Calculated properties

[r2SCAN+rVV10] rubidium cerium sulfide RbCeS2 [R-3m, #166]: mean on site force constant (Rb) = 36 N/m, mean on site force constant (Ce) = 129 N/m, mean on site force constant (S) = 78 N/m